Within PBE0-D3(BJ)//ωB97X-D3(BJ), the gas-phase dissociative ionization e⁻ + Hf(NHMe)(OMe)3 → Hf(NHMe)(OMe)2⁺ + OCH3 + 2 e⁻ (remark: not checked against measurements) is found to have a thermochemical threshold Eth(0 K) of 10.65 eV.

The initial uptake of tetrakis(dimethylamido)hafnium after the inhibitor iodoethane (100 Pa; a layer with a one-molecule gap in each cell wherever it stays) on bare Ru(0001) versus amorphous HfO2 with 6.7 OH per nm² (precursor at 10 Pa) was studied in transition-state theory on r2SCAN+rVV10 (no better than guessing on published processes) (remark: this method missed its lab check on sticking probabilities; first steps on ideal surfaces, not a film's selectivity; one patch of a glass that a learned potential made; the limits are for a further step that takes 1 s or no time; this approach missed its lab check on selectivity; uptake on HfO2 may be too low; uptake on Ru(0001) may be too high), where its log10 uptake-rate ratio, Ru(0001) over HfO₂, at 350 °C (lower bound) equals -3.8 and its log10(uptake rate on Ru(0001) / uptake rate on HfO₂) at 350 °C, upper limit equals -2.5.

Within r2SCAN-D4//ωB97X-D3(BJ), gas-phase negative ion formation via e⁻ + ZrF₄(PH₃) → ZrF₃(PH₃)⁻ + F (remark: not checked against measurements; a ground state's spin is unsure) is found to have a thermochemical threshold Eth(0 K) of 6.08 eV.

the gas-phase reaction Ta(NEt)(OiPr)3 → Ta(NEt)(OH)(OiPr)2 + propene was studied in transition-state theory on ωB97M(2)//PBE0-D3(BJ) (remark: not checked against measurements), where its log10 of the high-pressure-limit rate constant in s⁻¹ at 200 °C equals -14.6, its log10 of the high-pressure-limit rate constant in s⁻¹ at 300 °C equals -9.6 and its log10 of the high-pressure-limit rate constant in s⁻¹ at 400 °C equals -6.1.